Simulation summary

Crystal  Space group  Case  Functional  Remark  Result
Sr3Mn2Sb2Te2  R-3m  -  r²SCAN+rVV10  -  maximum local moment m_max 4.27 Bohr magnetons; saturation magnetization 0.00 T; ferromagnetic stabilization energy relative to the lowest competing magnetic order -208 meV per magnetic atom
Lu3MgN5Zr  Cm  -  AFQMC on the volume (with the RPA's size correction)  -  equilibrium volume V0 from auxiliary-field QMC 12.91 Å³ per atom; volume correction ΔV/V from AFQMC 2.4 %; AFQMC bulk modulus 189 GPa
Ca2MgZnAs2I2  P3m1  -  hybrid DFT (HSE06)  -  total magnetic moment per atom 0.0 μB/atom
Cu3O3Sc  Pccm  -  DFT (r2SCAN)  -  mean atomic volume 14 Å³ per atom
Fe2SBr2  C2  -  r²SCAN+rVV10  -  density ρ 4.09 g/cc; decomposition energy ΔEd (compound minus competing phases) 31 meV per atom; crystal binding energy relative to isolated atoms 3.78 eV per atom
Mg2NBr  R-3m  (0001) surface  DFT (r2SCAN)  may be polar  surface energy per unit area 1.4 J/m2
NbRuS4  Pc  -  r²SCAN+rVV10  -  enthalpy of formation -0.9 eV per atom
MgO6SnY2  P21/c  NM calculation  r²SCAN+U+rVV10  -  enthalpy of formation -3.2 eV per atom